Crystal, System, Functional, Remark, Result
clean (110) surface of molybdenum, "C atom (bonded to 3 C) of intact adsorbed Pt(MeCp)Me3, surface coverage 0.89 nm⁻²", RPBE ΔSCF on r²SCAN+rVV10 geometries, "its lab check passed, but had no case like this; partly dissociated, with a bond stretched by over 18%", "C 1s core-level binding energy (CLBE, Fermi-level reference, aligned to one measured peak) 283.84 eV"
clean (111) surface of copper, "C atom (in CCl2; bonded to 2 Cl) of reacted CCl4 (split into CCl2 (on Cu) and 2 × Cl (on Cu)), surface coverage 1.14 nm⁻²", RPBE ΔSCF on r²SCAN+rVV10 geometries, "its lab check passed, but had no case like this; other products may be lower", "C 1s core-level binding energy (CLBE, Fermi-level reference, aligned to one measured peak) 284.12 eV"
a-InGaZnO₄ (6.9 OH/nm²), "C atom (bonded to H and 2 O) of intact adsorbed HCOOH, surface coverage 0.86 nm⁻²", PBEsol ΔSCF on r²SCAN+rVV10 geometries, "its lab check passed, but had no case like this; one small patch, and a learned potential made the glass; the surface is metastable, as it has a lower form; less sure, as electrons probably drifted into a level that the hole pulls down", C 1s XPS binding energy referred to the vacuum level of the surface before adsorption and calibrated to a single measured peak 293.69 eV
a-SiO₂ (4.1 OH/nm²), "C atom (in C12H33HfN4; bonded to 2 H, N and C; C-N 1.46 Å, C-C 1.53 Å; one of 3 alike) of reacted Hf(NEtMe)4 (turned into C12H33HfN4 (with H from the slab, on O)), surface coverage 0.69 nm⁻²", PBEsol ΔSCF on r²SCAN+rVV10 geometries, "its lab check passed, but had no case like this; one small patch, and a learned potential made the glass; the surface is metastable, as it has a lower form; other products may be lower", C 1s XPS binding energy referred to the vacuum level of the surface before adsorption and calibrated to a single measured peak 290.20 eV
amorphous HfO2 with 6.7 OH per nm², "C atom (in C5H9O2; bonded to 3 H and C; one of 3 alike) of reacted tBuCOOH (split into C5H9O2 (on Hf) and H (on O)), coverage 0.84 per nm²", r²SCAN ΔSCF on r²SCAN+rVV10 geometries, "its lab check passed, but had no case like this; one small patch, and a learned potential made the glass; other products may be lower", C 1s XPS binding energy referred to the vacuum level of the surface before adsorption and calibrated to a single measured peak 289.91 eV
gaseous hexacarbonylmolybdenum (Mo(CO)6), "C atom (bonded to O and Mo; one of 6 alike), molecule in vacuo", HSE06 ΔSCF on r²SCAN+rVV10 geometries, "its lab check passed, but lacked some of these elements", "C 1s binding energy (referenced to the vacuum level, calibrated to one measured line) 293.77 eV; C 1s core-level shift with respect to C bound to 4 H atoms in gaseous CH₄ 2.93 eV"
bare TiN (100) substrate, "C atom (bonded to H, 2 C and Hf; one of 5 alike) of intact adsorbed HfCp(NMe2)3, surface coverage 0.86 nm⁻²", PBEsol ΔSCF on r²SCAN+rVV10 geometries, "its lab check passed, but had no case like this; the hole is probably overscreened in this small cell; a charge-transfer final state, so the main line may lie higher", "C 1s core-level binding energy (CLBE, Fermi-level reference, aligned to one measured peak) 285.49 eV"
clean (111) surface of rhodium, "C atom (in C6H5CoO; bonded to O and Co, and to 3 Rh of the surface) of the adsorbed product of the step CoCp(CO)2 → Co(C5H5)(CO)* + CO*, surface coverage 1.01 nm⁻²", r²SCAN ΔSCF on r²SCAN+rVV10 geometries, "its lab check passed, but had no case like this; the product may have lower forms", "C 1s core-level binding energy (CLBE, Fermi-level reference, aligned to one measured peak) 285.31 eV"
clean (0001) surface of ruthenium, "C atom (in C5H7CuO2; bonded to 3 H and C; C-C 1.51 Å) of the adsorbed product of the step Cu(acac)2 → Cu(acac)* + acac*, surface coverage 0.99 nm⁻²", r²SCAN ΔSCF on r²SCAN+rVV10 geometries, "its lab check passed, but had no case like this; the product may have lower forms", "C 1s core-level binding energy (CLBE, Fermi-level reference, aligned to one measured peak) 284.88 eV"
clean Si(100)-p(2×2) with buckled dimers, "C atom (bonded to H and 2 C, and to Si of the surface; one of 2 alike) of intact adsorbed MgCp2, surface coverage 0.85 nm⁻²", HSE06 ΔSCF on r²SCAN+rVV10 geometries, "its lab check passed, but had no case like this; partly dissociated, with a bond stretched by over 18%", C 1s XPS binding energy referred to the vacuum level of the surface before adsorption and calibrated to a single measured peak 289.93 eV
gaseous triisobutylaluminium (Al(iBu)3), "C atom (bonded to 2 H, C and Al; one of 3 alike), molecule in vacuo", PBEsol ΔSCF on r²SCAN+rVV10 geometries, "its lab check passed, but lacked some of these elements", "C 1s binding energy (referenced to the vacuum level, calibrated to one measured line) 289.06 eV; C 1s core-level shift with respect to C bound to 4 H atoms in gaseous CH₄ -1.78 eV"
gaseous vinyltrimethylsilane (SiMe3(vinyl)), "C atom (bonded to 3 H and Si; one of 3 alike), molecule in vacuo", PBEsol ΔSCF on r²SCAN+rVV10 geometries, -, "C 1s binding energy (referenced to the vacuum level, calibrated to one measured line) 289.80 eV; C 1s core-level shift with respect to C bound to 4 H atoms in gaseous CH₄ -1.04 eV"
gaseous 3-hexyne, "C atom (bonded to 2 H and 2 C; one of 2 alike), molecule in vacuo", RPBE ΔSCF on r²SCAN+rVV10 geometries, -, "C 1s binding energy (referenced to the vacuum level, calibrated to one measured line) 291.19 eV; C 1s core-level shift with respect to C bound to 4 H atoms in gaseous CH₄ 0.35 eV"
"p(2×2)-O/Ir(111) (0.25 ML, fcc hollow)", "C atom (bonded to H, 2 C and Ir, and to Ir of the surface) of intact adsorbed (1,3-cyclohexadiene)(methylcyclopentadienyl)iridium, surface coverage 0.98 nm⁻²", RPBE ΔSCF on r²SCAN+rVV10 geometries, "its lab check passed, but had no case like this", "C 1s core-level binding energy (CLBE, Fermi-level reference, aligned to one measured peak) 285.10 eV"
clean β-Ga₂O₃(010) slab, "C atom (in C2H5S; bonded to 2 H, C and S) of reacted EtSH (split into C2H5S (on Ga) and H (on O)), surface coverage 0.73 nm⁻²", PBEsol ΔSCF on r²SCAN+rVV10 geometries, "its lab check passed, but had no case like this; the surface is metastable, as it has a lower form; other products may be lower", C 1s XPS binding energy referred to the vacuum level of the surface before adsorption and calibrated to a single measured peak 290.98 eV
gaseous (ethyldimethylamine)trihydridoaluminium (AlH3(NEtMe2)), "C atom (bonded to 3 H and C), molecule in vacuo", PBEsol ΔSCF on r²SCAN+rVV10 geometries, "its lab check passed, but lacked some of these elements", "C 1s binding energy (referenced to the vacuum level, calibrated to one measured line) 290.97 eV; C 1s core-level shift with respect to C bound to 4 H atoms in gaseous CH₄ 0.13 eV"
gaseous tris(methylcyclopentadienyl)scandium (Sc(MeCp)3), "C atom (bonded to 3 H and C; one of 3 alike), isolated molecule", r²SCAN ΔSCF on r²SCAN+rVV10 geometries, "its lab check passed, but lacked some of these elements", "C 1s binding energy (referenced to the vacuum level, calibrated to one measured line) 290.51 eV; C 1s core-level shift with respect to C bound to 4 H atoms in gaseous CH₄ -0.33 eV; C 1s XPS shift due to initial-state effects, relative to C with 4 bonded H neighbors in CH₄ vapor 0.58 eV; final-state effect on the C 1s core-electron binding energy shift from C bonded to 4 H in gaseous CH₄ -0.91 eV"
clean (110) surface of tungsten, "C atom (in C6H17N3Si; bonded to 3 H and N; C-N 1.47 Å; one of 4 alike) of reacted SiH(NMe2)3 (split into C6H18N3Si (on W) and H (on W)), surface coverage 0.88 nm⁻²", r²SCAN ΔSCF on r²SCAN+rVV10 geometries, "its lab check passed, but had no case like this; other products may be lower", "C 1s core-level binding energy (CLBE, Fermi-level reference, aligned to one measured peak) 285.63 eV"
gaseous triphenylbismuth (BiPh3), "C atom (bonded to H and 2 C; the highest in binding energy of 3 such; one of 3 alike), molecule in vacuo", r²SCAN ΔSCF on r²SCAN+rVV10 geometries, "its lab check passed, but lacked some of these elements", "C 1s binding energy (referenced to the vacuum level, calibrated to one measured line) 289.91 eV; C 1s core-level shift with respect to C bound to 4 H atoms in gaseous CH₄ -0.93 eV; C 1s XPS shift due to initial-state effects, relative to C with 4 bonded H neighbors in CH₄ vapor 0.74 eV; final-state effect on the C 1s core-electron binding energy shift from C bonded to 4 H in gaseous CH₄ -1.67 eV"
a-Al₂O₃ (7.2 OH/nm²), "C atom (bonded to H and 2 N) of intact adsorbed imidazole, surface coverage 0.90 nm⁻²", HSE06 ΔSCF on r²SCAN+rVV10 geometries, "one small patch, and a learned potential made the glass; the surface is metastable, as it has a lower form", C 1s XPS binding energy referred to the vacuum level of the surface before adsorption and calibrated to a single measured peak 292.63 eV
bare Co(0001), "C atom (in CH3; bonded to 3 H, and to 3 Co of the surface; one of 2 alike) of reacted AlMe3 (split into CH3Al (on Co) and 2 × CH3 (on Co)), coverage 1.19 per nm²", r²SCAN ΔSCF on r²SCAN+rVV10 geometries, "its lab check passed, but had no case like this; other products may be lower", "C 1s core-level binding energy (CLBE, Fermi-level reference, aligned to one measured peak) 283.88 eV"
bare RuAl(110), "C atom (bonded to 3 H and N, and to Ru of the surface; one of 2 alike) of intact adsorbed Sn(NMe2)4, coverage 1.00 per nm²", RPBE ΔSCF on r²SCAN+rVV10 geometries, "its lab check passed, but had no case like this; partly dissociated, with a bond stretched by over 18%; at best metastable, as a reacted form is lower", "C 1s core-level binding energy (CLBE, Fermi-level reference, aligned to one measured peak) 285.21 eV"
clean Ge(100)-p(2×2) with buckled dimers, "C atom (in CH3; bonded to 3 H, and to Ge of the surface) of reacted InMe3 (split into C2H6In (on Ge) and CH3 (on Ge)), surface coverage 0.78 nm⁻²", r²SCAN ΔSCF on r²SCAN+rVV10 geometries, "its lab check passed, but had no case like this; other products may be lower", C 1s XPS binding energy referred to the vacuum level of the surface before adsorption and calibrated to a single measured peak 288.59 eV